Crystal, Symmetry, Case, Functional, Remark, Result
monoclinic HfO2, P21/c, "Tc on Hf's site, net spin 0 μB at charge -3 and 1 μB at charge -4, in a metastable form at charge -3", HISS, one charge is never the lowest (negative U); a lower electronic state was found; such values missed their lab check, emission FWHM at 0 K for electron capture in charge state -3 0.50 eV
Si, -, "Cr(Si) center, total spin moment of 2 μB in the 0 charge state and 3 μB in the -1 charge state", HISS, may be a broken-symmetry spin state; such values missed their lab check, emission FWHM at 0 K for electron capture in charge state 0 0.11 eV; luminescence band width at 0 K for capture of a hole by the defect with charge -1 0.12 eV
4H-CSi, P63mc, "F(C)-V(Si) pair, h site of C, k site of Si, net magnetization 0 μB in the -1 charge state and 1 μB in the -2 charge state, -2 charge state in a metastable structure", r2SCAN, a lower electronic state was found; such values missed their lab check, luminescence band width at 0 K for capture of a hole by the defect with charge -2 0.39 eV
Ge, -, "Hg(Ge) center, total spin moment of 2 μB in the 0 charge state and 1 μB in the -1 charge state", r2SCAN, the spin is unsure; less sure for a partly filled level; depends on the cell's size; such values missed their lab check, luminescence band width at 0 K for capture of a hole by the defect with charge -1 0.04 eV
β-N4Si3, -, "Ge(Si)-V(N) pair, on N bonded to 3 Si at 1.74 Å on average, magnetization 1 μB per cell at charge -2 and 0 μB per cell at charge -3, not the lowest-energy form at charge -3", r2SCAN, such values missed their lab check, luminescence band width at 0 K for capture of a hole by the defect with charge -3 0.54 eV
zinc-blende InP, F-43m, "Ga on P's site, net spin 2 μB at charge 0 and 1 μB at charge -1", HSE06, the spin is unsure; such values missed their lab check, luminescence band width at 0 K for capture of a hole by the defect with charge -1 0.15 eV
alpha-Al2O3, R-3c, "Pd(Al) center, total spin moment of 2 μB in the -1 charge state and 1 μB in the -2 charge state", r2SCAN, such values missed their lab check, luminescence band width at 0 K for capture of a hole by the defect with charge -2 0.65 eV
monoclinic O2Zr, P21/c, "Ru(Zr) center, N↑ − N↓ equivalent to 1 μB at q = -3 and 0 μB at q = -4, higher-lying local minimum at q = -4", HSE06, one charge is never the lowest (negative U); it has rearranged away from the named sites; the host also self-traps holes; such values missed their lab check, luminescence band width at 0 K for capture of a hole by the defect with charge -4 0.45 eV
wurtzite GaN, P63mc, "interstitial O, net spin 1 μB at charge -1 and 0 μB at charge -2, in a metastable form at charge -2", DD-r²SCAN, one charge is never the lowest (negative U); such values missed their lab check, luminescence band width at 0 K for capture of a hole by the defect with charge -2 0.45 eV
beta-Ga2O3, C2/m, "Te(O) center, O site, CN = 3 (Ga), d_avg = 1.91 Å, M = 1 μB (q = +1), 0 μB (q = 0)", DD-r²SCAN, one charge is never the lowest (negative U); the host also self-traps holes; such values missed their lab check, luminescence band width at 0 K for capture of a hole by the defect with charge 0 0.45 eV
GaInO4Zn, P2/m, "Zn(Ga) center, no cation disorder, net spin moment per supercell 1 μB in charge state 0 and 0 μB in charge state -1", HISS, such values missed their lab check, emission FWHM at 0 K for electron capture in charge state 0 0.53 eV
quartz (O2Si), P3221, "O(i) center, N↑ − N↓ equivalent to 1 μB at q = -1 and 0 μB at q = -2, higher-lying local minimum at q = -1", DD-r²SCAN, such values missed their lab check, emission FWHM at 0 K for electron capture in charge state -1 0.80 eV; luminescence band width at 0 K for capture of a hole by the defect with charge -2 0.71 eV